Computed values

crystal & system & theory & remark & segregation energy relative to the equivalent site in bulk TiSi$_2$ (negative if bound), most stable site [eV] \\
\hline
C54 TiSi$_2$ (101) twin boundary with Si substituting for Ti & 1.24 solute atoms per nm², with a the shortest axis and c the longest & RPBE & not checked against measurements & -0.52 \\